Calculated properties

Task: estimate the HSE06 hybrid DFT result for the (Sc_Hf–W_Hf) defect complex in monoclinic HfO2 (P21/c) (charge +2, spin 1/2, about C1 symmetry, nucleus: O with 3 Hf at 2.04 to 2.18 Å, 2.74 Å from the atom with the most spin).
Answer: isotropic ¹⁷O hyperfine constant A_iso -9.35 MHz, anisotropic part b of the ¹⁷O hyperfine interaction (A∥ = a_iso + 2b) -8.90 MHz, spin density integrated over the atom's Voronoi cell 0.050 electrons, integrated s spin density inside the atomic PAW sphere 0.002 electrons and atomic p spin population ρp (PAW sphere) 0.046 electrons

Q: What does HSE06 hybrid DFT give for the (C_O–Y_Al) defect complex in corundum (Al2O3) (charge 0, spin 1, about C1 symmetry, nucleus: O with 4 Al at 1.85 to 1.99 Å, 2.63 Å from the atom with the most spin)?
A: The isotropic ¹⁷O hyperfine constant A_iso is -10.9 MHz, the anisotropic part b of the ¹⁷O hyperfine interaction (A∥ = a_iso + 2b) is -4.16 MHz, the ¹⁷O quadrupole coupling constant is 2.53 MHz, the EFG asymmetry parameter η is 0.37, the spin density integrated over the atom's Voronoi cell is 0.048 electrons and the integrated s spin density inside the atomic PAW sphere is 0.003 electrons.

Task: estimate the HSE06 hybrid DFT result for the (Ge_Zr–O_i) defect complex in monoclinic ZrO2 (P21/c) (charge +1, spin 1/2, about C1 symmetry, nucleus: O with 3 Zr at 2.05 to 2.15 Å, 2.98 Å from the atom with the most spin).
Answer: isotropic ¹⁷O hyperfine constant A_iso -6.83 MHz, anisotropic part b of the ¹⁷O hyperfine interaction (A∥ = a_iso + 2b) -5.74 MHz, ¹⁷O quadrupole coupling constant 2.06 MHz, EFG asymmetry parameter η 0.21, spin density integrated over the atom's Voronoi cell 0.031 electrons and integrated s spin density inside the atomic PAW sphere 0.001 electrons